With ωB97M-V/C-PCM//B3LYP-D4 with no outer waters, we obtain for the reaction [Pb(HO2)(H2O2)(OH)] + HO2⁻ ⇌ [Pb(HO2)3]⁻ + H2O in aqueous solution (ligand, in any protonation state: peroxide) (remark: the same calculation in ωB97M-V/SMD missed its lab check) a decadic logarithm of the complexation constant at 25 °C of 14.3.